{"formula": "HfSn2PtTe8", "sg": "P2/m", "xc": "SCAN+rVV10", "remark": "doubtful: it includes the strain energy of another functional's geometry", "formation energy from the elements [eV per atom]": -0.32}
{"formula": "LiZnSeH", "sg": "#166", "xc": "r2SCAN", "formation energy from the elements [eV per atom]": -0.67}